Simulation summary

At the r²SCAN level, a neutral Zn vacancy in kesterite AgCuZnSnSe4 shows a M_tot(with vacancy) − M_tot(pristine) of 0.00 Bohr magnetons.

At the r²SCAN level, a neutral Sr vacancy in rhombohedral Sr2NiRh (space group R3m, No. 160) shows a M_tot(with vacancy) − M_tot(pristine) of 2.1 Bohr magnetons.

At the r²SCAN level, a neutral O vacancy in orthorhombic SmRhO3 (space group Pnma, No. 62) (remark: 4f moments left out) shows a M_tot(with vacancy) − M_tot(pristine) of 0.00 Bohr magnetons.

At the r²SCAN+rVV10 level, a neutral Sb vacancy in rhombohedral Sb2TeSe2 (space group R3m, No. 160) shows a M_tot(with vacancy) − M_tot(pristine) of 0.00 Bohr magnetons.